According to r²SCAN, ordered BeZn0.5Hg0.5S2 in P-42m (-0.5% biaxial strain in the (001) plane) has a lowest zone-centre optic mode frequency (negative when imaginary) of 68.08 cm^-1, a direction-averaged optical dielectric constant of 5.918, a static refractive index n(0) averaged over directions of 2.433 and a linear birefringence (e-ray index minus o-ray index) of 0.075. According to r²SCAN, ordered YSc0.5Ga0.5N2 in R3m has a mean atomic volume of 12.5 Å³/atom.